Ag(111) on MgTiO3(0001) (ilmenite structure) was studied in r2SCAN+rVV10 (remark: this method failed a lab check: a work of adhesion's change between two substrates), where its work of separation equals 0.72 J/m², its work of adhesion (at most twice the metal's surface energy) equals 0.72 J/m² and its contact angle equals 115 degrees.